bare tetragonal SrTiO3(001), TiO2-ended, ordered monolayer of the phosphonic acid C12H27O3P (R-PO(OH)2 → RPO3H* + H*, R = dodecyl, H* on a surface anion), 2.2 molecules per nm², 2 per cell | rev-vdW-DF2 (remark: not checked against measurements) | reaction energy per molecule (from the uncoated surface and the gas, negative if favourable) -3.79 eV | reaction energy per area (from the uncoated surface and the gas, negative if favourable) -8.4 eV/nm²
β-Si3N4(0001) surface with 6.0 NH2/nm² and 6.0 NH/nm², reaction N-SiBr3* + NH3 → N-SiBr2(NH2)* + HBr (co-reactant's ligand exchange; following N-H* + SiBr4 → N-SiBr3* + HBr; the grafted Si is bonded to one NH of the surface), 1.50 nm² cell | transition-state theory on RPBE//r2SCAN+rVV10 (remark: r2SCAN+rVV10 missed its lab check on barriers; this method's largest rise lies between other states) | log10 of the rate of crossing the barrier in s⁻¹ (from the gas at 1 Torr, per free site, 100 °C) -7.6 | log10 of the rate of crossing the barrier in s⁻¹ (from the gas at 1 Torr, per free site, 200 °C) -5.5 | log10 of the rate of crossing the barrier in s⁻¹ (from the gas at 1 Torr, per free site, 300 °C) -4.1 | log10 of the rate of crossing the barrier in s⁻¹ (from the gas at 1 Torr, per free site, 400 °C) -3.1
a free-standing (101) film of 6 cation layers cut from anatase (I41/amd) TiO2, 2×1 cell, bare, doped with 2 Nd for Ti and 1 O vacancy per 39 Å² cell, dopants in the second cation layer | r2SCAN+rVV10 (remark: not checked against measurements; includes a move of the O vacancy to the surface) | mean effective coordination number of Nd 6.0 | mean bond length of Nd 2.388 Å | mean Bader charge of Nd 2.24 e | shortest distance from Nd to Nd 3.98 Å | shortest distance from Nd to O vacancy 5.24 Å | mean change in the bond vectors far from the dopants 0.04 Å
4H-silicon carbide, F interstitial paired with P substituting for Si (F_i–P_Si), 4H polytype, charge 0, Cs symmetry, local vibrational mode: the 2nd highest of 2 found about its light atoms, mostly of atoms other than the defect's P and F, in a phonon gap | DFT-r2SCAN (remark: further local modes may be missing) | share of the mode's kinetic energy (on a C 1.85 Å from the defect's P, the higher in share of 2 such) 0.39 | share of the mode's kinetic energy (on a C 1.85 Å from the defect's P, the lower in share of 2 such) 0.28 | share of the mode's kinetic energy (on a C 1.82 Å from the defect's P, the higher in share of 2 such) 0.04 | share of the mode's kinetic energy (on a C 1.82 Å from the defect's P, the lower in share of 2 such) 0.04 | share of the mode's kinetic energy (on a Si 1.87 Å from the defect's F) 0.02
a single Au adatom at a B step (with a triangular microfacet) of Rh(111) | r2SCAN+rVV10 (remark: the slab's magnetism may be an artefact) | energy at the step's foot relative to the terrace -0.688 eV
adsorbed SiH(CH3)3 on Mo(110) with preadsorbed CH3 at 7.1 per nm², 1.12 nm² cell | rev-vdW-DF2 (remark: this method missed its lab check on clean surfaces) | adsorption energy (negative if bound) -0.34 eV
surface-hydroxylated (0001) α-Al2O3 (areal density of bridging OH = 15.3 nm⁻²), C atom (in a molecule with no bond to the surface; bonded to 3 H and C) of intact adsorbed EtCOOH, coverage 0.73 per nm² | PBEsol ΔSCF on r2SCAN+rVV10 geometries (remark: not checked against measurements) | core-level C 1s binding-energy shift (relative to C bonded to 3 H and C in gaseous EtCOOH) -0.89 eV
hydrogen-passivated Ge(100)-2×1 surface with one hydrogen atom on each dimer atom, etch step H(g) → H (on the site's neighbour Ge), with the surface's Ge-Ge parted (the first reaction of H• near the Ge-Ge back bond of (*Ge)2GeH2; once the site has reacted with 1 H2), 1.28 nm² cell | HSE06-D3(BJ)//r2SCAN+rVV10 with a ωB97M-V cluster correction (remark: not checked against measurements) | reaction energy (from the separated reactants to the product) -0.89 eV
Ru substituting for Cu at the Σ5 (310)[001] symmetric tilt grain boundary in θ-CuAl2, 1.1 solute atoms per nm² | r2SCAN + Landauer transport (remark: this method missed its lab check on pure metals' clean boundaries; may include another fault beside the boundary; the solute hardly binds there; the solute's site lies off the boundary plane; may not be converged) | specific resistance added to the clean boundary's 0.093 fΩ m² | specific resistance 0.596 fΩ m² | mean electron reflection probability 35.5 % | Landauer conductance per area 0.5966 ×10¹⁵ S/m²
OsAl (Pm-3m) | DFT-r2SCAN (remark: not checked against measurements) | bulk ballistic conductance per area at 300 K (along [001]) 1.26 ×10¹⁵ S/m²
hexagonal La2O3 (P-3m1), Ge on La's site next to Y on La's site, charge 0, spin 1/2, about Cs symmetry, nucleus: O with 1 Ge at 1.93 Å and 3 La at 2.51 to 2.53 Å, 1.93 Å from the atom with the most spin, mean of 2 alike | DFT-HSE06 (remark: this charge is never the stable one) | isotropic ¹⁷O hyperfine coupling a -102 MHz | axial ¹⁷O hyperfine coupling b (A∥ = a + 2b) -19.8 MHz | quadrupole coupling eQVzz/h of ¹⁷O -4.60 MHz | field-gradient asymmetry η 0.09 | net spin on the atom (in its Voronoi cell) 0.137 electrons | net s spin on the atom (in its PAW sphere) 0.012 electrons
As vacancy near the Al2O3/Ga-terminated GaAs(001) interface, 1.7 Å into the GaAs from interface 1, the upper cation-terminated (001) face of GaAs against Al2O3, at a site bonded to 4 Ga | DFT-HSE06 (remark: one site in one model; a metastable level; the defect moves or rebonds away from this site; includes a wider rearrangement of the stack; not converged with the cell's size; this method missed its lab check; includes rebonding) | vertical level above valence band of GaAs (charge 0 to -1) 1.32 eV | relaxation energy after the vertical transition (charge 0 to -1) 0.41 eV | vertical level above valence band of GaAs (charge -1 to 0) 0.29 eV | relaxation energy after the vertical transition (charge -1 to 0) 0.62 eV | mass-weighted displacement ΔQ between the charge states (0/-1) 40.7 amu^½ Å